Compound; Space group; Method; Net moment [μB per atom]
VP2O6F2; P-3; rev-vdW-DF2; 0.09